Calculated properties

Crystal, System, Functional, Remark, Result
β-Si3N4(0001) surface with 6.0 NH2 and 6.0 NH groups per nm², "Si atom (in C2H10N3Si; bonded to H and 2 N, and to N of the surface) of the adsorbed product of the step N-SiH(NMe2)2* + N2H4 → N-SiH(NMe2)(NHNH2)* + HNMe2 (earlier: SiH(NMe2)3 binds at N-H and loses NMe2 as HNMe2), adsorbed at an areal density of 0.67/nm²", r²SCAN ΔSCF on r²SCAN+rVV10 geometries, "its lab check passed, but had no case like this; the product may have lower forms", "Si 2p3/2 core-level binding energy (CLBE, from the surface's pre-adsorption vacuum level, aligned to one measured peak) 105.14 eV; ΔEB(Si 2p3/2) relative to the substrate line 0.47 eV; initial-state component of the Si 2p3/2 binding energy shift with respect to the substrate line 0.02 eV; relaxation contribution to the Si 2p3/2 chemical shift with respect to the substrate peak 0.45 eV"
bare InP(110) surface, "Si atom (in Cl5Si2; bonded to 3 Cl and Si) of reacted Si2Cl6 (split into Cl5Si2 (on P) and Cl (on In)), adsorbed at an areal density of 0.68/nm²", PBEsol ΔSCF on r²SCAN+rVV10 geometries, "its lab check passed, but had no case like this; other products may be lower", "Si 2p3/2 core-level binding energy (CLBE, from the surface's pre-adsorption vacuum level, aligned to one measured peak) 107.72 eV"
bare zinc-blende ZnS(110), "Si atom (in Cl3Si; bonded to 3 Cl, and to S of the surface) of reacted SiCl4 (split into Cl3Si (on S and Zn) and Cl (on Zn)), coverage 0.82 per nm²", PBEsol ΔSCF on r²SCAN+rVV10 geometries, "its lab check passed, but had no case like this; other products may be lower", "Si 2p3/2 core-level binding energy (CLBE, from the surface's pre-adsorption vacuum level, aligned to one measured peak) 107.87 eV"
Si0.5Ge0.5(100)-(2×1) slab whose dimer atoms each carry one Cl, "surface Si atom (bonded to 2 Si and Ge, and to F of the adsorbate; 3.5 Å below the adsorbate-free surface's top heavy atom) beside reacted F2 (split into 2 × F (on Si)), adsorbed at an areal density of 0.82/nm²", PBEsol ΔSCF on r²SCAN+rVV10 geometries, one random arrangement of the alloy; other products may be lower, "Si 2p3/2 core-level binding energy (CLBE, from the surface's pre-adsorption vacuum level, aligned to one measured peak) 106.26 eV; ΔEB(Si 2p3/2) relative to the substrate line 0.89 eV"
bare Pd(111), "Si atom (in Cl3Si; bonded to 3 Cl, and to 3 Pd of the surface) of reacted SiHCl3 (split into Cl3Si (on Pd) and H (on Pd)), coverage 0.95 per nm²", RPBE ΔSCF on r²SCAN+rVV10 geometries, "its lab check passed, but had no case like this; other products may be lower", "binding energy of the Si 2p3/2 photoemission line (zero at the Fermi level, calibrated using one measured line) 101.04 eV"
"bare NiSi(010), in the setting Pnma, whose b is the shortest axis", "surface Si atom (bonded to 4 Ni and Si, and to Ge of the adsorbate; level with the adsorbate-free surface's top heavy atom) beside intact adsorbed GeCl4, coverage 0.89 per nm²", PBEsol ΔSCF on r²SCAN+rVV10 geometries, "its lab check passed, but had no case like this; the thin slab distorts; the surface is metastable, as it has a lower form; partly dissociated, with a bond stretched by over 18%; at best metastable, as a reacted form is lower", "binding energy of the Si 2p3/2 photoemission line (zero at the Fermi level, calibrated using one measured line) 99.62 eV; ΔEB(Si 2p3/2) relative to the substrate line -0.14 eV"
amorphous SiO2 with 4.1 Si-CH3 per nm², "surface Si atom (bonded to 4 O; 3.1 Å below the adsorbate-free surface's top heavy atom) beside reacted Hf(OiPr)4 (split into C9H21HfO3 (on O) and C3H7O (on Si)), coverage 0.34 per nm²", HSE06 ΔSCF on r²SCAN+rVV10 geometries, "its lab check passed, but had no case like this; one small patch, and a learned potential made the glass; other products may be lower", "Si 2p3/2 core-level binding energy (CLBE, from the surface's pre-adsorption vacuum level, aligned to one measured peak) 108.17 eV; ΔEB(Si 2p3/2) relative to the substrate line 0.06 eV"
"Ge(100)-(2×1) with two H atoms per dimer, one at each end", "Si atom (in SiH3; bonded to 3 H, and to Ge of the surface) of the adsorbed product of the step Ge-H* + SiH3(NiPr2) → Ge-SiH3* + HNiPr2, adsorbed at an areal density of 0.78/nm²", r²SCAN ΔSCF on r²SCAN+rVV10 geometries, "its lab check passed, but had no case like this; the product may have lower forms", "Si 2p3/2 core-level binding energy (CLBE, from the surface's pre-adsorption vacuum level, aligned to one measured peak) 104.75 eV"
clean Co(0001), "Si atom (in SiH2; bonded to 2 H, and to 3 Co of the surface) of the adsorbed product of the step SiH2Cl* → SiH2* + Cl* (earlier: SiH2Cl2 dissociates at its bond to Cl), adsorbed at an areal density of 1.19/nm²", PBEsol ΔSCF on r²SCAN+rVV10 geometries, "its lab check passed, but had no case like this; the product may have lower forms", "binding energy of the Si 2p3/2 photoemission line (zero at the Fermi level, calibrated using one measured line) 99.35 eV"
hydroxylated monoclinic HfO2(001) surface (7.6 bridging OH/nm²), "Si atom (bonded to 4 F, and to O of the surface) of intact adsorbed SiF4, adsorbed at an areal density of 0.95/nm²", HSE06 ΔSCF on r²SCAN+rVV10 geometries, "its lab check passed, but had no case like this", "Si 2p3/2 core-level binding energy (CLBE, from the surface's pre-adsorption vacuum level, aligned to one measured peak) 108.84 eV"
bare Al(111), "Si atom (in SiH2; bonded to 2 H, and to 3 Al of the surface) of the adsorbed product of the step SiH2Cl* → SiH2* + Cl* (earlier: SiH2Cl2 dissociates at its bond to Cl), coverage 0.91 per nm²", RPBE ΔSCF on r²SCAN+rVV10 geometries, "its lab check passed, but had no case like this; the product may have lower forms", "binding energy of the Si 2p3/2 photoemission line (zero at the Fermi level, calibrated using one measured line) 99.32 eV"
"Si(100)-(2×1) with two H atoms per dimer, one at each end", "surface Si atom (bonded to H and 2 Si, and to O of the adsorbate; level with the adsorbate-free surface's top heavy atom) beside reacted MoOCl4 (split into Cl4Mo (on H) and O (on Si)), adsorbed at an areal density of 0.85/nm²", PBEsol ΔSCF on r²SCAN+rVV10 geometries, "its lab check passed, but had no case like this; other products may be lower", "Si 2p3/2 core-level binding energy (CLBE, from the surface's pre-adsorption vacuum level, aligned to one measured peak) 105.23 eV; ΔEB(Si 2p3/2) relative to the substrate line 1.24 eV"
"bare CoSi2(111), ending in a Si-Co-Si trilayer", "surface Si atom (bonded to 3 Co and 2 Si, and to N of the adsorbate; 0.1 Å above the adsorbate-free surface's top heavy atom; one of 3 alike) beside intact adsorbed HfCp(NMe2)3, coverage 0.91 per nm²", PBEsol ΔSCF on r²SCAN+rVV10 geometries, "its lab check passed, but had no case like this; partly dissociated, with a bond stretched by over 18%", "binding energy of the Si 2p3/2 photoemission line (zero at the Fermi level, calibrated using one measured line) 99.55 eV; ΔEB(Si 2p3/2) relative to the substrate line -0.03 eV"
Ru(0001) slab with H adatoms in threefold fcc sites at full monolayer coverage, "Si atom (in a molecule with no bond to the surface; bonded to N and 3 C) of intact adsorbed SiMe3(NEt2), adsorbed at an areal density of 0.99/nm²", PBEsol ΔSCF on r²SCAN+rVV10 geometries, "its lab check passed, but had no case like this; at best metastable, as a reacted form is lower; the hole is probably overscreened in this small cell", "binding energy of the Si 2p3/2 photoemission line (zero at the Fermi level, calibrated using one measured line) 100.11 eV"
bare TiN(100) surface, "Si atom (in SiH3; bonded to 3 H, and to 2 Ti of the surface) of the adsorbed product of the step SiH4 → SiH3* + H*, adsorbed at an areal density of 0.86/nm²", RPBE ΔSCF on r²SCAN+rVV10 geometries, "its lab check passed, but had no case like this; the program warned about the relaxation's electronic state; the product may have lower forms", "binding energy of the Si 2p3/2 photoemission line (zero at the Fermi level, calibrated using one measured line) 99.70 eV"
bare GaN(10-10), "Si atom (bonded to 2 H and 2 I) of intact adsorbed SiH2I2, coverage 1.01 per nm²", r²SCAN ΔSCF on r²SCAN+rVV10 geometries, "its lab check passed, but had no case like this; at best metastable, as a reacted form is lower; less sure, as electrons probably drifted into a level that the hole pulls down", "Si 2p3/2 core-level binding energy (CLBE, from the surface's pre-adsorption vacuum level, aligned to one measured peak) 107.53 eV"